Simulation summary

crystal  space group  case  theory  surface energy σ [J/m²]
ScZr$_{4}$N$_{4}$  I4/m  (100)-oriented surface  r2SCAN  2.0
Ti$_{8}$O$_{13}$  R$\bar{3}$  (10$\bar{1}$1)-oriented surface  r2SCAN+rVV10  1.1
HfNb$_{2}$C$_{2}$  Immm  (001)-oriented surface  r2SCAN+rVV10  3.2
MgTiAu2  Fm-3m  (331) surface  r2SCAN  1.3